Simulation summary

Task: estimate the r2SCAN meta-GGA result for the Al-Ag compound AlAg₂ [I4/mmm, tetragonal] (remark: doubtful).
Answer: unit-cell parameter a 3.231 Å and unit cell dimension c 9.392 Å